Simulation summary

thermal ALD of Rh on Rh(111) from [RhCl(CO)2]2, then NH3, then H2, doses: 10 Pa for 2 s then 100 Pa for 10 s then 100 Pa for 10 s, with 5 s purges by a mean-field microkinetic model on rev-vdW-DF2 (worse than guessing on published processes) (remark: this model missed its lab check; the model has no sink for the precursor's carbon, so any that stays limits growth; no sign that the precursor is stable) → ALD window upper limit (scan range 50–400 °C) 275 °C
amorphous Si3N4 with surface densities of 4.3 NH2 and 4.3 NH per nm², (diethylamino)trimethylsilane adsorbed, 1.16 nm² surface unit cell, gas-phase pressure of 10 Pa by transition-state theory on ωB97M-V//r2SCAN+rVV10 (remark: not checked against measurements; one patch of a glass that a learned potential made; the slab has a lower form) → log10 θ_eq of the intact molecule at 250 °C, neglecting reactions -6.1
clean InP(110), reaction Zn(CH3)2(g) → ZnCH3* + CH3* (dissociative adsorption; ZnCH3 goes to the P atom and CH3 to the In atom) at two bonded surface atoms (bare In and bare P), 1.47 nm² cell by ωB97M-V//r2SCAN+rVV10 (remark: r2SCAN+rVV10 missed its lab check on barriers) → E_a (relative to the adsorbed state) 0.45 eV, transition state energy with respect to the isolated reactants -0.51 eV, barrier for the reverse reaction 0.85 eV, overall activation energy, largest rise from any state to a later one 0.45 eV
conversion of [Cu(H2O)4]⁺ plus C6H15NO3 to [Cu(C6H15NO3)(H2O)]⁺ plus 3 H2O in aqueous medium, ligand, in any protonation state: triethanolamine by ωB97M-V/SMD//B3LYP-D4 with no outer waters (remark: this method missed its lab check; the method's mean absolute error on like measurements is 8.1 log units) → log stability constant (log₁₀ K) at 25 °C 7.9, standard reaction Gibbs energy at 25 °C -45.1 kJ/mol
gas-phase dissociative ionization e⁻ + InMeF(dmp) → InF(dmp)⁺ + CH3 + 2 e⁻, dmp: 3-dimethylaminopropyl by B2GP-PLYP-D3(BJ)//ωB97X-D3(BJ) (remark: not checked against measurements) → thermodynamic threshold energy at 0 K 8.64 eV
zincblende GaP (#216), zinc at an interstitial site, q = +2, without phonon-carrier scattering by PBEsol (partly with r2SCAN force constants) + T-matrix and Boltzmann transport (remark: the same calculation in r2SCAN missed its lab check on dopants that give free carriers; the defect's scattering is probably a little low) → lattice thermal conductivity (LTC) with 1 × 10^17 defects/cm^3 at T = 300 K 96.4 W m-1 K-1, phonon thermal conductivity at 300 K and a defect density of 1 × 10¹⁸ cm⁻³ 92.1 W m-1 K-1, phonon thermal conductivity at 300 K and a defect density of 1 × 10¹⁹ cm⁻³ 71.0 W m-1 K-1, lattice thermal conductivity (LTC) with 1 × 10^20 defects/cm^3 at T = 300 K 37.3 W m-1 K-1, lattice thermal conductivity at 300 K for a defect concentration of 1 × 10²¹ cm⁻³ 16.1 W m-1 K-1
S at the Σ17 (410)[001] symmetric tilt grain boundary in fcc Cu, substitutional (Cu replaced), solute loading 1.26 atoms per nm² by r2SCAN + Landauer transport (remark: this method missed its lab check on pure metals' clean boundaries; may not be converged) → RA_doped − RA_clean 0.155 fΩ m², area-specific resistance 0.284 fΩ m², mean electron reflection probability 24.4 %, ballistic Landauer conductance per unit area 0.8583 ×10¹⁵ S/m²
4H-SiC, antisite carbon on the silicon sublattice complexed with oxygen at an interstitial site, energetically preferred configuration in each charge state by DD-r2SCAN (remark: not checked against measurements) → lowest eigenvalue of the elastic dipole tensor in charge state 0 (positive for lattice expansion) -12.6 eV, second-largest principal component of the elastic dipole tensor for charge state 0 (positive if the defect expands the lattice) -6.7 eV, elastic dipole tensor, max. principal value (q = 0, > 0 for expansion) 15.8 eV
gaseous MoBr(CO)⁻, anion of: bromo(carbonyl)molybdenum by ωB97M-V//ωB97X-D3(BJ) → 2S+1 (ground state) 5
surface-hydroxylated m-HfO2(-111) (2.3 OH_t and 2.3 OH_br per nm²), N atom (in C7H12HfNO; bonded to 2 C and Hf, and to Hf of the surface) of the adsorbed product of the step O-Hf(C5H5)(NMe2)2* + H2O → O-Hf(C5H5)(NMe2)(OH)* + HNMe2 (earlier: HfCp(NMe2)3 binds at O-H and loses NMe2 as HNMe2), θ = 0.76 nm⁻² by r2SCAN ΔSCF on r2SCAN+rVV10 geometries (remark: its lab check passed, but had no case like this; the product may have lower forms) → N 1s core-level binding energy (CLBE, from the surface's pre-adsorption vacuum level, aligned to one measured peak) 403.12 eV
amorphous SiO2 (OH/Si = 1/6, modeled as Si36O75H6), reaction Si-O + HF → Si-F + H-O of one molecule with one Si-O bond, at one 1.62 Å bond picked for a low product, with the attacked Si bonded to 4 O, and the leaving O to 2 Si at an angle of 138° to the bond, at the transition state by r2SCAN+rVV10 (remark: the glass is a bond-switching model) → imaginary wavenumber ν̃‡ with the spectator glass atoms fixed 384 cm-1, Si–O distance (attacked atom to leaving atom) 1.81 Å, Si–F_mol distance at the attacked Si 2.00 Å, interatomic distance between the reacting molecule's F and the migrating H 1.13 Å, r(leaving O···transferred H) 1.23 Å
gas-phase reaction Rh(OAc)3 + NH3 → Rh(NH2)(OAc)2 + AcOH by ωB97M-V//PBE0-D3(BJ) (remark: not checked against measurements) → heat of reaction at 298 K (ΔH, negative if exothermic) 107.1 kJ/mol, ΔG (298 K, 1 bar) 96 kJ/mol, ΔG (500 K, 1 bar) 87 kJ/mol, ΔG (700 K, 1 bar) 78 kJ/mol
H-terminated Si(111) (one H per top Si atom) with 0.9 HF per nm² adsorbed, reaction HF(g) → HF(surface, split or whole), 1.15 nm² surface cell by rev-vdW-DF2//r2SCAN+rVV10 (remark: r2SCAN+rVV10 missed its lab check on metals; a rebuilt layer, which a real surface needn't reach) → integral reaction energy at this coverage, averaged from zero coverage -0.44 eV
a single Ru adatom on one layer of pseudomorphic W on Ru(0001) by r2SCAN+rVV10 (remark: this method missed its lab check on metal adatoms; the added element's arrangement is assumed) → ΔE_ads from the free atom (negative = exothermic) -6.576 eV
Ta at the Σ = 9 (114)[1-10] symmetric tilt grain boundary in bcc Mo, substitutional (Mo replaced), solute loading 4.75 atoms per nm² by r2SCAN + Landauer transport (remark: this method missed its lab check on pure metals' clean boundaries; may not be converged) → RA_doped − RA_clean -0.047 fΩ m², area-specific resistance 0.844 fΩ m², mean electron reflection probability 50.9 %, ballistic Landauer conductance per unit area 0.6033 ×10¹⁵ S/m²
Mg-doped m-Hf0.5Zr0.5O2 (P21/c), 6.25 cat% Mg, with 3.12% compensating O vacancies, Hf15Zr15Mg2O62 SQS supercell, one configuration, matched to the polar phase's (001) plane at -2% biaxial strain, own lowest-energy orientation by LDA (remark: not checked against measurements) → pseudocubic lattice parameter, shortest axis 4.902 Å, intermediate pseudocubic lattice parameter 5.063 Å, largest pseudocubic lattice parameter 5.318 Å
HfN (#225), tungsten diffusing by the vacancy mechanism, substituting for Hf, as a complex with a vacant Hf site by HSE06 on r2SCAN geometries (remark: not checked against measurements; a hybrid on so coarse a k-mesh is unreliable in a metal; activation energies built on it missed their lab check) → migration barrier in all three dimensions 4.47 eV, highest transition-state energy among the impurity hops, referenced to the ground-state impurity–vacancy complex 4.47 eV
bare TiN(100) surface, reaction Ru(tmm)(CO)3 → Ru(tmm)(CO)2* + CO* (Ru(tmm)(CO)3 = tricarbonyl(trimethylenemethane)ruthenium) at a full inhibitor layer of butanethiol (bound by BuSH → C4H9S* + ½ H2; 5.6 per nm²), 1.78 nm² supercell by optB88-vdW//r2SCAN+rVV10 (remark: not checked against measurements; from a constrained structure, not a true saddle; its electronic state is in doubt; the inhibitors move aside, over an unknown barrier; the reference layer relaxed to a lower form) → activation energy E_a referenced to the adsorbed state 5.87 eV
non-crystalline Ga2O3, O vacancy holding one H (charge 0; as H on metal; the missing O was bonded to 3 Ga; nearest metals Ga at 1.7 Å, Ga at 1.8 Å, Ga at 1.9 Å, Ga at 3.3 Å and Ga at 3.3 Å) by HSE06 on r2SCAN geometries (remark: not checked against measurements; a learned potential made the glass; this form is never the stable one in HSE06) → standard deviation of the full EPR spectrum due to In, Ga and H hyperfine splittings 117.7 mT, overall ESR hyperfine broadening from In, Ga and H nuclei (standard deviation σ, single dominant nucleus excluded) 26.6 mT, effective fraction of the ~180-atom cell over which the spin is delocalised (participation ratio) 0.031
product complex of the gas-phase protolysis Al(N(CH3)2)3 + HCl → Al(N(CH3)2)2Cl + HN(CH3)2, spin multiplicity 1 by PBE0-D3(BJ)//ωB97X-D3(BJ) (remark: not checked against measurements) → H(298 K) − ΣH(free reactants, 298 K) -209.8 kJ/mol
amorphous In-Ga-Zn oxide (In:Ga:Zn = 2:2:1), O atom (bonded to 1 In, 2 Ga and 1 Zn; 3.24 Å from the defect) at interstitial H (charge -1; as H on metal; nearest metals In at 1.9 Å, In at 2.0 Å, In at 2.8 Å, In at 3.1 Å and In at 3.4 Å) by HSE06 on r2SCAN geometries (remark: such values missed their lab check; a learned potential made the glass; usually not the lowest form at this charge) → ¹⁷O quadrupole coupling C_Q (eQV_zz/h) 1.20 MHz
Ru2Al3 (I4/mmm), off-center O on Al's site, the 4e Al site by r2SCAN (remark: not checked against measurements) → formation energy relative to the most stable O site in the extreme Ru-rich limit, where a native defect has zero formation energy 0.53 eV, formation energy relative to the most stable O site in the extreme Al-rich limit, where a native defect has zero formation energy 3.54 eV, ΔE_f relative to the most stable O site (midpoint chemical potentials) 1.76 eV
bare α-Al2O3 (0001) substrate, surface Al atom (bonded to 3 O, and to F of the adsorbate; 0.2 Å above the adsorbate-free surface's top heavy atom) beside intact adsorbed CF4, θ = 0.73 nm⁻² by PBEsol ΔSCF on r2SCAN+rVV10 geometries (remark: its lab check passed, but had no case like this; its calibration, in a metal, may not carry over) → Al 2p3/2 core-level binding energy (CLBE, from the surface's pre-adsorption vacuum level, aligned to one measured peak) 78.96 eV
reaction Al(C2H5)(Cp)* → Al(Cp)* + C2H5* on Al/Rh-terminated RhAl(110) by optB88-vdW//rev-vdW-DF2 (remark: this method puts whole depositions too far uphill) → reaction energy relative to isolated adsorbed species, without coadsorbate interactions 0.13 eV
gas-phase reaction tmeda → CH3N(CH3)CH2CH2 + N(CH3)2, tmeda: tetramethylethylenediamine by ωB97M(2)//PBE0-D3(BJ) (remark: not checked against measurements) → ΔH_rxn at 298 K 331.0 kJ/mol
wurtzite AlN (P63mc), B on N's site, charge +4, B relaxed off the site, like an interstitial beside a vacancy by HSE06 → boron–nitrogen separation (2 closest N atoms neighbouring B or its initial position) 1.48 Å, B–N stretching force constant for the 2 nearest N atoms among the neighbors of B and of its initial site 17.0 eV/Å², boron–aluminum separation (2 closest Al atoms neighbouring B or its initial position) 2.14 Å, B–Al stretching force constant for the 2 nearest Al atoms among the neighbors of B and of its initial site 7.7 eV/Å², distance r(B–Al) to the 3rd nearest of the Al atoms adjacent to B or to its site before relaxation 2.15 Å, B–Al stretching force constant for the 3rd nearest Al among the neighbors of B and of its initial site 8.7 eV/Å²
wz-AlN:Ca,Zr with 16.7% Ca and 16.7% Zr as percentages of all cation sites, (0001) layer biaxially strained by -1%, one Al32Ca8Zr8N48 quasirandom cell, no configurational averaging by r2SCAN+rVV10 (remark: this method missed its lab check) → squared thickness-mode coupling factor k_t² 8.6 %
gaseous tBuCHO, name: 2,2-dimethylpropanal by B2GP-PLYP-D3(BJ)//ωB97X-D3(BJ) → ionization energy without geometry relaxation 9.76 eV, AIE 9.38 eV
one Ta atom filling a single Si vacancy in the top atomic layer of the Si-terminated (011) facet of IrSi, crystal axes b, a, c in order of increasing length by BEEF-vdW on rescaled rev-vdW-DF2 geometries (remark: the same calculation in rev-vdW-DF2 missed its lab check on pure metals; reference state: a whole plane shifted sideways, so it may depend on the slab's size) → solute segregation energy (zero at the corresponding site 4.5 Å deep, negative where this site is more stable) 0.33 eV
Os2B3 (#194), at the r2SCAN equilibrium geometry by r2SCAN → ρ₀λ product along a (constant mean free path approximation) 13.5 ×10⁻¹⁶ Ω m², ρ₀λ product along c (constant mean free path approximation) 23.9 ×10⁻¹⁶ Ω m², resistivity scaling figure of merit ρλ (constant-λ approximation, from orientation-averaged σ) 15.8 ×10⁻¹⁶ Ω m²
SiH4 on a GaN(10-10) slab terminated by one OH per top Ga atom and one H per top N atom, molecularly adsorbed at 1.01 per nm² by r2SCAN+rVV10 (remark: not checked against measurements) → adsorption energy, negative when adsorption is favourable -0.33 eV
amorphous SiO2 with 4.1 Si-CH3 per nm², etch step (*O)3Si(CH3) + HF(g) + H2O(g) → (*O)2SiF(CH3) + *OH + H2O(g) (HF breaking the Si-O back bond, with H2O as the proton's relay), at the Si that starts bonded to O at 1.61, O at 1.64, O at 1.66 and C at 1.84 Å, whose 1.66 Å bond breaks, 1.45 nm² cell by r2SCAN+rVV10 (remark: one patch of a glass that a learned potential made; one site of one small amorphous model) → Si-F distance at the transition state (a bond that the reaction forms) 1.79 Å, O-H distance at the transition state (a bond that the reaction forms, shorter of two) 1.02 Å, O-H distance at the transition state (a bond that the reaction forms, longer of two) 1.32 Å, scissile F–H bond length in the transition structure 1.52 Å, scissile O–H bond length in the transition structure 1.13 Å, scissile Si–O bond length in the transition structure 1.83 Å